DFT results

r2SCAN meta-GGA run on O/Ir(110) (fcc) with one O adatom per cell, periodic surface cell of 125 Å² finished: mean Ir-O bond length between added atoms and the substrate = 1.90 Å
HSE06 (relaxed in HSE06) run on single F-for-O substitution in a low-density model of amorphous InGaZnO4 at 4.75 g/cm³, oxygen position formerly bound to one zinc (2.06 Å) and two indium atoms (2.07, 2.09 Å) (remark: a learned potential made the glass; not checked against measurements; one site in one model) finished: transition level below conduction band (+1/-1) = 0.10 eV
PBEsol ΔSCF on r2SCAN+rVV10 geometries run on OH-terminated m-HfO2(-111) (terminal OH: 2.3 nm⁻², bridging OH: 2.3 nm⁻²), C atom (bonded to O and Co) of intact adsorbed CoCp(CO)2, surface coverage 0.76 nm⁻² (remark: not checked against measurements; a bond of the surface opens; less sure, as electrons probably drifted into a level that the hole pulls down) finished: core-level C 1s binding-energy shift (relative to C bonded to O and Co in gaseous CoCp(CO)2) = -1.30 eV
PBE0-D3(BJ)//ωB97X-D3(BJ) run on gas-phase ion-pair formation e⁻ + SiH2(tBu) → SiH2⁻ + tBu⁺ + e⁻ (remark: not checked against measurements) finished: thermochemical threshold energy at 0 K = 7.93 eV
scalar-relativistic MP2 run on Li + F system (two neutral atoms in free space), head-on approach along the lowest potential curve found, at the stated c.m. energy (remark: not checked against measurements; less sure, as one determinant describes the pair poorly) finished: distance of closest approach (at 1000 eV) = 0.1642 Å, distance of closest approach (at 3000 eV) = 0.0810 Å
r2SCAN meta-GGA run on amorphous gallium zinc oxide with an atomic Ga:Zn ratio of 5:1, O atom (bonded to 2 Ga at 1.79 Å), sample 2, generated by quenching, no defect introduced (remark: such values missed their lab check; a learned potential made the glass) finished: quadrupole coupling C_Q of ¹⁷O = -5.42 MHz, field-gradient asymmetry η = 0.76
rev-vdW-DF2 run on Si(110) covered with hydrogen except at the reacting site, band of the antisymmetric Si-H stretch of SiH2 bonded to Cl and Si (one mode per cell) at the reacting site after the step SiH2Cl2(g) → SiH2Cl* + Cl* (at two bonded surface atoms (bare Si and bare Si)), A_cell = 1.3 nm² (remark: not checked against measurements; the product may have lower forms) finished: infrared intensity (per cell, field normal to the surface) = 1.1 km/mol
r2SCAN+rVV10 run on wurtzite GaN with Y on 16.7% of the cation sites, (0001) film at 0% biaxial strain, one quasi-random Ga40Y8N48 cell (remark: not checked against measurements) finished: electromechanical coupling kt² = 5.5 %
ωB97M-V//r2SCAN+rVV10 run on amorphous SiO2 with 4.1×10¹⁴ OH/cm², reaction O-H* + AlMe3 → O-AlMe2* + CH4 (AlMe3 = trimethylaluminium) at a full inhibitor layer of bis(dimethylamino)dimethylsilane (bound by SiMe2(NMe2)2 + H* → SiC4H12N* + C2H7N; 2.1 per nm²), slab cell with a surface area of 1.45 nm² (remark: not checked against measurements; one patch of a glass that a learned potential made; the slab has a lower form) finished: transition-state energy (relative to the separated reactants) = 0.02 eV, activation barrier (from the adsorbed state) = 1.31 eV, shift of the transition-state energy by the inhibitor (inhibited less uninhibited surface, each at its best site) = 0.73 eV, reaction energy (from the separated reactants to the adsorbed products) = -1.78 eV, reaction energy (from the separated reactants to the separated products) = -1.82 eV
PBE0-D3(BJ)//ωB97X-D3(BJ) run on gas-phase dissociative ionization e⁻ + InMe(nPr) → InMe⁺ + nPr + 2 e⁻ (remark: not checked against measurements) finished: thermochemical threshold energy at 0 K = 8.21 eV
ωB97M-V//ωB97X-D3(BJ) run on the gas-phase dissociation Mo(EtCp)(NO)⁻ → Mo(EtCp) + NO⁻ (remark: not checked against measurements) finished: dissociation energy at 0 K = 4.43 eV
ωB97M-V//PBE0-D3(BJ) run on gas-phase reaction Ni(CH2CHCH2)2 → Ni + CH2CHCH2CH2CHCH2 (remark: this method missed its lab check on main-group barriers; the saddle lies below the separated products; the products need a change of spin) finished: activation enthalpy at 298 K (one step) = 138.0 kJ/mol
r2SCAN ΔSCF on HSE06 geometries run on o-Hf0.5Zr0.5O2(100) on a-SiO2, Hf atom (bonded to 6 O at 2.10 to 2.34 Å and 1 Si at 2.83 Å; 1.9 Å from the defect's centre; 1.3 Å into the orthorhombic Hf0.5Zr0.5O2 from the interface) at an O vacancy (charge -1; spin moment 1 μB; 0.3 Å into the orthorhombic Hf0.5Zr0.5O2 from the interface) in a stack (remark: atoms' shifts narrowly missed their lab check; one small model of the interface; the alloy is an ordered stand-in; the mean of any spin-split line; the frozen core made Hf's shifts 21% too large in test molecules) finished: core-level Hf 4f binding-energy shift (relative to the same atom without the defect) = -1.31 eV
GGA-PBEsol run on Ru (P63/mmc), substitutional Al on the Ru site at a prismatic ⟨a⟩ edge dislocation, slip vector 1/3⟨11-20⟩, slip plane (1-100), dislocation line parallel to [0001], linear defect density 1 per 8.5 Å finished: distance from Al to its nearest atom (at the core) = 2.58 Å, Löwdin charge of Al (at the core) = -0.51 e, distance of its best site from the core's centre = 1.6 Å, excess Voronoi volume of its best site in the clean core = 21.2 %
optB88-vdW on rev-vdW-DF2 geometries run on pristine Mo(110), ordered monolayer of the phosphonic acid C12H11O3P (R-PO(OH)2 → RPO3H* + ½ H2, R = biphenyl-4-yl), 1-molecule cell, 3.58 molecules/nm² (remark: not checked against measurements; noisy by about 0.05 eV) finished: work function of the uncoated surface = 4.84 eV
DFT-LDA run on SrHfO3 with the perovskite structure, epitaxial (001) film, -2% in-plane biaxial strain, P21/m symmetry, axes apc ≤ bpc (remark: the same calculation in PBEsol on the r2SCAN+rVV10 structure missed its lab check) finished: optical permittivity along a = 4.47, optical permittivity along b = 4.45, optical permittivity along c = 4.51